Calculated properties

## substrate-free Hf0.5Zr0.5O2 film with a thickness of 6 cation layers, cut parallel to the (001) plane of the polar Pca21 crystal, polar axis ∥ c, Hf–Zr alternating planes, 1×2 cell, 2(OH⁻ on +P face + H⁺ on −P face), 1 Mg on Hf and 1 V_O per 53 Å² cell, dopants at the +P surface, in its outermost cation layer
LDA on r2SCAN+rVV10 geometries results
remark: the same calculation in r2SCAN+rVV10 missed its lab check; the doped film is only metastable with the dopants in the middle; includes a rearrangement of a face with the dopants in the middle
ΔE_seg from the slab center, negative if favorable: -0.614 eV per Mg